{"compound": "clean (110) surface of tungsten", "system": "surface W atom (bonded to 10 W, and to C of the adsorbate; level with the adsorbate-free surface's top heavy atom; one of 4 alike) beside reacted CF3 (split into CF (on W) and 2 × F (on W)), at a coverage of 0.88/nm²", "method": "r2SCAN on r2SCAN+rVV10 geometries", "remark": "other products may be lower", "Bader charge on W in the ground state [e]": 0.29, "Bader charge on core-ionised W, counting the hole's positive charge [e]": -0.31, "initial-state W 4f7/2 CLS range over like atoms (max − min) [eV]": 0.19}